r2SCAN predicts that tetragonal Pd₂Fe₂Cr in #139 (external pressure of 3 GPa) (remark: doubtful) has a density of states within about 0.2 eV of the Fermi level of 0.614 states/eV per atom, a spin polarisation near the Fermi level of -37.42 % and a largest spin moment on one atom of 3.155 μB.